{"compound": "orthorhombic RbCeGa₈", "space_group": "Cmmm", "method": "GGA-PBEsol", "log10 of the Kondo temperature TK in K": 0.3, "empty-shell (4f⁰) fraction of cerium in the Kondo model [%]": 1, "4f hybridization strength averaged over the 3 eV below the Fermi level [meV]": 62}